formula & case & functional & remark & integrated absorption intensity A gained per cell, as for one IR line of equal height [km/mol] \\
\hline
OH-terminated α-cristobalite SiO$_2$(101) with 4.9 single Si-OH groups per nm² & gain peak (mostly the O-H stretch of OH bonded to Ru and Si) in the infrared difference spectrum (after less before, reacting groups only, field normal to the surface, 20 cm-1 line width) of the step O-H* + Ru(EtCp)(dmpd) → O-Ru(EtCp)* + Hdmpd (dmpd = 2,4-dimethylpentadienyl), cell area 1.6 nm² & r²SCAN+rVV10 & not checked against measurements; the product may have lower forms & 7.2 \\
clean Si(001)-(2×1) surface & gain peak (mostly the Ge-H stretch of GeH bonded to three Si) in the infrared difference spectrum (after less before, reacting groups only, field normal to the surface, 20 cm-1 line width) of the step SiH2Cl2(g) → SiHCl2* + H* (at neighbouring atoms of two dimers in one row (bare Ge and bare Ge)), cell area 2.4 nm² & r²SCAN+rVV10 & not checked against measurements; this method's intensities are noisy on Si and Ge, and weak ones by twofold or more; the product may have lower forms & 17 \\